self-supporting (101)-cut sheet of orthorhombic HfO₂ (polar space group Pmn2_1, No. 31) made up of 4 layers of cations, indexed with a = 3.4 Å, b = 5.1 Å, c = 3.8 Å, no adsorbates, positive and negative faces defined by the polarization of the unrelaxed slab
functional: r²SCAN+rVV10
remark: not checked against measurements; the film left that phase as it relaxed, and what it became depends on the search
separation of cation layers 1 and 2 (layer 1 at the face with positive polarization charge): 2.650 Å
separation of cation layers 2 and 3 (layer 1 at the face with positive polarization charge): 2.653 Å
separation of cation layers 3 and 4 (layer 1 at the face with positive polarization charge): 2.650 Å